Q: What does r²SCAN on r²SCAN+rVV10 geometries give for a surface Ru atom (bonded to 2 H and 9 Ru, and to Si of the adsorbate; 1.0 Å below the adsorbate-free surface's top heavy atom) beside reacted SiH3Cl (split into ClHSi (on O and Ru) and 2 × H (on Ru)) on (0001) face of ruthenium with 25% of its hcp hollows filled by oxygen in a 2×2 superstructure (adsorbed at an areal density of 0.99/nm²) (remark: other products may be lower)?
A: The ground-state Bader charge of Ru is -0.22 e and the Bader atomic charge q(Ru) in the core-hole final state, hole charge counted is -0.51 e.